Simulation summary

single Ru adatom on the Co_0.75In_0.25 top layer of Co(0001) / RPBE (remark: the added element's arrangement is assumed) / shortest interatomic distance to Co at the top of the lowest hopping barrier: 2.22 angstrom / Δz from the clean surface's topmost atom, at the saddle point of the hop with the lowest activation energy: 0.98 angstrom / Bader charge at the saddle point of the lowest-barrier hop: -0.24 e / magnitude of the Hirshfeld atomic spin population N↑ − N↓ of the adatom at the easiest hop's saddle point: 1.75 μB